Simulation summary

solid La(thd)3(C7H10N2) (C7H10N2 has SMILES CN(C)c1ccncc1), molecular crystal, sp. gr. P21, primitive cell with 2 formula units, hypothetical packing borrowed from the Sm analogue | r2SCAN-D4//rev-vdW-DF2 (remark: the same calculation in rev-vdW-DF2 missed its lab check on differences between like compounds) | electronic sublimation energy (no vibrational corrections) 194.0 kJ/mol | molar enthalpy of sublimation at T = 298 K, taken as the electronic sublimation energy minus 2RT 189.0 kJ/mol | D4 contribution to ΔE_sub (static) 145.4 kJ/mol
amorphous In-Ga-Zn oxide (In:Ga:Zn = 10:1:1), O atom (bonded to 4 In; 3.42 Å from the defect) at interstitial H (charge +1; as a hydroxyl; nearest metals In at 2.6 Å, In at 2.6 Å, Zn at 2.7 Å, In at 2.8 Å and In at 3.3 Å) | LAK on r2SCAN geometries (remark: such values missed their lab check; a learned potential made the glass; the sign means little, as η is near 1) | C_Q (e²qQ/h) of ¹⁷O -2.24 MHz
fluorinated (110) face of rutile-phase SnO2 carrying 9.3 fluorine atoms per square nanometer, reaction Sn(TMEDA)* + 4 F* → Sn vacancy + SnF4(TMEDA)(g) (TMEDA = tetramethylethylenediamine) at a top Sn atom (originally bonded to 5 O and 1 F), 1.29 nm² surface cell | HSE06-D3(BJ)//r2SCAN+rVV10 (remark: not checked against measurements; a state may be metastable; its electronic state is in doubt; sensitive to the slab's thickness) | etch product desorption energy 3.22 eV
wurtzite GaN with Ca on 12.5% of the cation sites and Ge on 12.5% of the cation sites, stress-free, one quasi-random Ga36Ca6Ge6N48 cell, lowest unconstrained path found for polarization reversal in 48 formula units | r2SCAN (remark: not checked against measurements) | energy barrier to polarisation reversal, ΔEb 78.9 meV per formula unit